MACE-MPA-0 (machine-learned potential) run on Ge2Se8SiSn (P-4) finished: heat of formation = -0.3 eV atom⁻¹